Q: What does vdW-DF3-opt2 give for a (010) slab of monoclinic Zr2CoGa intermetallic (space group #11) (7.5 Å slab)?
A: The calculated band gap E_g is 0.00 eV.

Task: estimate the HSE result for orthorhombic ReFeP (rhenium iron phosphide) (space group #62).
Answer: density of states within about 0.4 eV of the Fermi energy 0.145 states/eV per atom

Task: estimate the HSE result for V_H[0] (1-fold site) in tetragonal Rb3MnH5 (rubidium manganese hydride) (space group #140) (36-site supercell, all Δμ = 0 relative to the elemental phases) (remark: not the ground state; doubtful: the run may have ended in a false, metastable or unconverged electronic or spin state).
Answer: defect formation enthalpy ΔH_f 1.33 eV

Q: What does vdW-DF-cx give for a (100) film of Zr2ZnIn (about 11 Å thick ({110} on the underlying tetragonal axes))?
A: The WF is 3.49 eV.

Task: estimate the r²SCAN result for Br substituting for B (3-fold site) in Ti3B4 (space group Immm) (12.5% Br).
Answer: density of states within about 0.4 eV of the Fermi energy 0.296 states/eV per atom

Task: estimate the HSE result for a (010) thin film of AuAsTe (ca. 8 Å thick, in the ordered crystal's own setting, outermost As sites occupied by Sb).
Answer: calculated band gap E_g 0.00 eV

Task: estimate the GGA-PBEsol result for a neutral Ca vacancy in Ca2Pt7CuP3 (space group I-4m2) (26-atom cell, from the pure elements).
Answer: defect formation enthalpy ΔH_f 3.84 eV

Q: What does r²SCAN give for As_N in cubic Ca3ZnN (calcium zinc nitride) (space group #221) (1 out of 8) (remark: doubtful)?
A: The substitutional energy is 0.91 eV.

Task: estimate the r²SCAN result for P_Se (4-fold site) in monoclinic PbCd3Se2Te2 (space group #8) (1 out of 8) (remark: doubtful).
Answer: net magnetic moment of the simulation cell (spin only) 0.333 μB and maximum site-projected spin moment 0.056 μB

Q: What does WC give for a (11-20) slab of hexagonal ScInAl intermetallic (space group #187) (9.3 Å slab) (remark: doubtful)?
A: The density of states within about 0.2 eV of the Fermi energy is 0.635 states/eV per atom.

Q: What does HSE give for BaZn2Si2 (space group I4/mmm)?
A: The density of states within about 0.4 eV of the Fermi energy is 0.149 states/eV per atom.

Q: What does LDA give for a (101) slab of tetragonal Sc2Cu2Bi intermetallic (space group #127) (5.0 Å slab) (remark: doubtful: it includes the strain energy of another functional's geometry)?
A: The surface energy σ is 1.61 J/m².

Task: estimate the mBEEF result for a neutral Rh vacancy in a sheet of Nb2RhS6 (45-atom cell).
Answer: WF 6.39 eV

Q: What does HSE give for the (100) surface of ScAuAg (space group P4/nmm) (8.8 Å film)?
A: The calculated band gap E_g is 0.00 eV.

Q: What does LDA give for a (001) slab of tetragonal Rh2MoO6 (rhodium molybdenum oxide) (space group #136) (4.5 Å slab)?
A: The WF is 5.02 eV.

Task: estimate the HSE result for Ru_Sn in orthorhombic SrSnO3 (strontium tin oxide) (space group #74) (1 out of 6).
Answer: calculated gap between the highest occupied and lowest unoccupied levels 1.953 eV, net magnetic moment of the simulation cell (spin only) 2 μB and maximum site-projected spin moment 1.345 μB

Task: estimate the r2SCAN+rVV10 result for Sr_Ca in double perovskite Ca2CoTeO6 (1 out of 8) (remark: doubtful: it includes the strain energy of another functional's geometry).
Answer: substitutional energy 0.25 eV

Q: What does GGA-PBEsol give for monoclinic Li2NbO3 (lithium niobium oxide) (space group #12) (remark: without LO-TO splitting)?
A: The highest Γ-point phonon frequency is 673 cm-1.

Q: What does r²SCAN give for a (010) slab of orthorhombic HfNiP (hafnium nickel phosphide) (space group #62) (7.3 Å slab)?
A: The ⟨d_NN⟩ is 2.374 Å, the film thickness measured between the outermost atomic centers is 5.671 Å and the shortest interatomic distance is 2.224 Å.

Q: What does PBEsol+DMFT give for the (100) surface of Ti4VIr3 (space group I4/mmm) (4.3 Å film)?
A: The largest paramagnetic-state d-shell local moment at long times is 2.655 μB and the maximum equal-time d-shell moment is 3.030 μB.

Task: estimate the MVS result for Ti2Pt2Se7Te (space group Pm).
Answer: density of states within about 0.4 eV of the Fermi energy 0.319 states/eV per atom

Q: What does vdW-DF3-opt1 give for Au substituting for Rh in HfRh2Ga (space group P4/mmm) (1 in 16)?
A: The density of states within about 0.4 eV of the Fermi energy is 0.550 states/eV per atom.

Q: What does r²SCAN give for cubic dipotassium hexafluoromanganate?
A: The maximum site-projected spin moment is 2.572 μB.

Q: What does HSE12 give for Bi_Se in a sheet of Th2S2SeH2 (1 out of 4)?
A: The CBM depth below vacuum is 6.48 eV.

Task: estimate the N12 result for cubic CsNaLaRuO6 (space group #216).
Answer: average volume per atom 15.3 Å³/atom

Task: estimate the SG4 result for a (11-20) slab of rhombohedral MgSn2As2 (magnesium tin arsenide) (space group #166) (4.0 Å slab).
Answer: ionization energy 4.32 eV

Task: estimate the HSE result for a (110) slab of orthorhombic Sn2OFBr (space group #67) (5.1 Å slab).
Answer: calculated lowest direct bandgap 3.450 eV

Task: estimate the HSE result for a (100) slab of tetragonal BaCo2Ge2 (barium cobalt germanide) (space group #139) (4.0 Å slab) (remark: doubtful).
Answer: magnetic moment 0.41 μB per atom

Task: estimate the r²SCAN result for a (110) slab of tetragonal Hf4ZrC2N3 (space group #107) (4.6 Å slab) (remark: doubtful).
Answer: WF 2.98 eV

Task: estimate the r2SCAN+rVV10 result for a (001) slab of monoclinic Fe4Pt3Pd2 intermetallic (space group #12) (7.7 Å slab).
Answer: WF 4.85 eV

Q: What does vdW-DF-cx give for V_Ru[0] in tetragonal HfRu2FeC (hafnium ruthenium iron carbide) (space group #123) (supercell size: 30 atoms)?
A: The density of states within about 0.4 eV of the Fermi energy is 0.625 states/eV per atom, the net magnetic moment of the simulation cell (spin only) is 0.001 μB and the maximum site-projected spin moment is 0.001 μB.

Q: What does GAM give for a (110) slab of cubic TiNbVSn intermetallic (space group #216) (9.1 Å slab) (remark: doubtful)?
A: The density of states within about 0.2 eV of the Fermi energy is 0.795 states/eV per atom, the spin polarization near the Fermi level is -26.69 % and the maximum site-projected spin moment is 2.039 μB.